Compound & Case & Method & Remark & Result \\
\hline
TaCl adsorbed on Si-terminated TaSi$_{2}$(10$\bar{1}$2) precovered with 5.2 Cl per nm² & in-plane cell area 1.53 nm² & rev-vdW-DF2 & the layer rearranges into a higher form than its reference, and a lower one may exist & shortest bond from adsorbate Ta to surface Si 2.46 Å; shortest bond from adsorbate Ta to surface Ta 2.98 Å; Ta-Cl bond length within the adsorbate 2.30 Å \\
elementary step CH$_{3}$OH* → CH$_{3}$O* + H* on CO-covered Ir(111) with 3.9 preadsorbed CO per nm² & in-plane cell area 1.03 nm² & optB88-vdW//rev-vdW-DF2 & not checked against measurements & reaction energy (each species adsorbed separately) 0.30 eV \\
wurtzite ZnO doped with Li on 4.17% of cation sites and charge-compensated by vacancies on 2.08% of the O sites & zero stress, single Zn$_{46}$Li$_{2}$O$_{47}$ SQS, monodomain state & r²SCAN & not checked against measurements & piezoelectric constant e33 1.22 C/m²; piezoelectric constant e31 -0.62 C/m²; piezoelectric constant e15 -0.47 C/m²; piezoelectric constant e31,f of a clamped film -1.25 C/m² \\
amorphous-phase GeS$_{2}$ & reaction S-S + H2 → S-H + H-S of one molecule with one S-S bond, at one 2.06 Å bond picked for a low transition state, for a low product and as typical, with the attacked S bonded to 1 S and 1 Ge, and the leaving S to 1 S and 1 Ge at an angle of 101° to the bond, at the transition state & r²SCAN+rVV10 & a learned potential made the glass; other bonds change too & Bader charge of the attacked S -0.22 e; Bader charge of the leaving S -0.69 e; Bader charge of the molecule's attacking H -0.14 e; Bader charge of the transferred H 0.16 e \\
scandium-doped HfO$_{2}$ in the polar Pca2_1 phase, Sc on 12.5% of cation sites with compensating V_O on 3.12% of O sites & (111) film, -2% biaxial strain, Hf$_{28}$Sc$_{4}$O$_{62}$ SQS cell, homogeneous polarization switching via Pbcm with O crossing the cation planes & PBEsol & the same calculation in r2SCAN+rVV10 missed its lab check; includes an atom's hop to another site; real films switch at far lower fields & intrinsic coercive field from the path's steepest slope (forward) 20.2 MV/cm; intrinsic coercive field from the path's steepest slope (backward) 21.7 MV/cm \\
anatase (titanium dioxide) & (N$_{\mathrm{O}}$–F$_{\mathrm{O}}$) defect complex, charge +1, spin 1/2, about Cs symmetry, nucleus: O with 3 Ti at 1.91 to 2.00 Å, 2.75 Å from the atom with the most spin, mean of 2 alike & r²SCAN on HSE06 geometries & this charge is never the stable one & quadrupole coupling eQVzz/h of ¹⁷O 0.79 MHz; net spin on the atom (in its Voronoi cell) 0.040 electrons \\
adsorbate-free buckled-dimer Si(100)-p(2×2) surface & one impact of a neutral 25 eV Cl atom, arriving at 90° to the surface plane, directed at a point 0.1 Å from the highest silicon atom, line of approach 0.10 Å from top Si and 1.82 Å from Si 1.4 Å down from the top, target at 0 K & RPBE on r²SCAN geometries & not checked against measurements; the slab is thin for this impact; not converged with the k-mesh; one trajectory, not a mean & lasting energy change (of the relaxed slab holding the Cl and whatever left it, at rest, over the untouched slab and the free projectile) 4.25 eV \\
near-interface oxygen vacancy in a-HfO$_{2}$/a-SiO$_{2}$, structural model 2 & 0.3 Å into the amorphous HfO2 from interface 1, total charge 0, reaction: the O vacancy + H2 → 2 H on its cations & r²SCAN & one path at one site in one model; the H2 is bound to the site; may include a change elsewhere in the stack; not checked against measurements & energy of the final state relative to the neutral site alone and H2 in the gas -0.44 eV \\
otherwise H-covered diamond(111) & reaction Br* + H* → HBr(g) (recombinative desorption) at two neighbouring top atoms (C-Br and C-H), 0.88 nm² cell & RPBE//r²SCAN+rVV10 & not checked against measurements; a structure isn't fully relaxed & reaction energy (to the separated products) 2.91 eV \\
clean TiN(100) & one impact of a neutral 5 eV O atom, impinging along the normal, 0.1 Å from the highest Ti atom, its line 0.10 Å from an Ti 0.2 Å down and 0.10 Å from an N 2.2 Å down, 0 K slab, depth counted downward from the host's highest atom, negative above it & r²SCAN molecular dynamics & the total energy wasn't well conserved; one trajectory, not a mean & gain in potential energy (at 43.3 fs) 0.94 eV; gain in potential energy (at 84.2 fs) 0.84 eV \\
tetragonal (P42/nmc) ZrO2 with Mg on 3.12% of the cation sites, compensating vacancies on 1.56% of the O sites and uncompensated vacancies on 3.12% of the O sites & stress-free, one quasi-random Zr31MgO61 cell & r²SCAN+rVV10 & - & density 5.963 g/cm³; effective polar phonon frequency 211 cm-1 \\
gas-phase dissociative electron attachment e⁻ + CrCp(NH2) → CrCp + NH2⁻ & - & r²SCAN-D4//ωB97X-D3(BJ) & not checked against measurements & thermochemical threshold energy at 0 K 3.20 eV \\